Calculated properties

- Cs4RuO4 (space group C2/m): r²SCAN formation energy per atom -1.36 eV/atom
- GdRhTe (space group F-43m): r²SCAN+rVV10 volumetric mass density 9.32 g/cm3, energy relative to competing phases -54 meV atom⁻¹, cohesive energy of the solid 5.42 eV/atom
- TiW2O8 (space group P2/c): DD-r²SCANH with spin-orbit coupling calculated band gap 4.14 eV
- Mg4CdTe5 (1 3 0) (space group I-4): r²SCAN+rVV10 surface energy σ 0.53 J/m2
- AgBiW2O8 (space group C2/m): HSE06 calculated band gap 3.86 eV
- ZrMoN (0 0 1) (space group P4/nmm): r²SCAN (remark: on (001), O next to Zr, H to N) r2SCAN final-state (FS) energy of H2O split into neighbouring adsorbates -0.54 eV
- Mg3(AsO4)2 (space group Cmce): r²SCAN+U net magnetic moment μ 0.00 μB per atom
- Co4Pt5 (space group I4/mmm): r²SCAN maximum local magnetic moment 2.19 μB, net magnetization 0.96 T, magnitude of the spin polarization at the Fermi level 42 %, FM stabilisation energy against the most favourable competing order 94 meV per magnetic atom
- Nb5Mo5Si6 (1 1 -2) (space group Cm): r²SCAN surface energy σ 2.52 J/m2
- calcite CaCO3 (space group R-3c): HSE06 net magnetic moment μ 0.00 μB per atom
- USb2O6 (space group C2/m): an optimally tuned hybrid (PBE-based, with a spin-orbit correction) calculated difference between the minimum direct gap and the fundamental gap with the optimally tuned hybrid functional 0.00 eV
- CuScSnS3 (space group Pnma): HSE06 calculated smallest direct gap 1.92 eV, calculated Eg^SOC 1.56 eV